DFT results

Task: estimate the PBE0-D3(BJ)//ωB97X-D3(BJ) result for the gas-phase dissociative electron attachment e⁻ + TaCl5(NCMe) → TaCl4(NCMe)⁻ + Cl (NCMe: acetonitrile) (remark: not checked against measurements).
Answer: Eth (thermochemical, 0 K) 1.85 eV

Task: estimate the r2SCAN result for an In atom (bonded to 5 O; 3.81 Å from the defect) at interstitial H (charge -1; as H on metal; nearest metals Ga at 1.6 Å, In at 2.0 Å, Ga at 2.9 Å, Ga at 3.1 Å and Ga at 3.1 Å) in low-density amorphous InGaZnO4 (5.24 g/cm³) (remark: such values missed their lab check, which had only other elements; a learned potential made the glass; usually not the lowest form at this charge; the sign means little, as η is near 1).
Answer: C_Q(¹¹⁵In) 193 MHz and asymmetry parameter of the nuclear quadrupole interaction 0.90

Task: estimate the RPBE//rev-vdW-DF2 result for the reaction Mo(OH)* + H* → Mo* + H2O* on Mo/N-terminated β-Mo2N(001) (remark: the saddle is only one stage's, and another may be higher; a much lower path may exist; DFT didn't follow the whole path).
Answer: transition-state energy relative to the separately adsorbed reactants 2.21 eV

Task: estimate the r2SCAN with HSE06 band edges result for Li on Al's site in wurtzite AlN (space group P63mc) (in the growth that favours it most, with chemical potentials relative to the elements of -0.56 eV for Li and -2.23 eV for Al) (remark: not checked against measurements).
Answer: E_f(q = +3, EF = E_VBM) 4.69 eV, E_f(q = +2, EF = E_VBM) 4.71 eV, E_f(q = -2, EF = E_VBM) 7.84 eV and energy of defect formation with the Fermi level at the gap centre 2.25 eV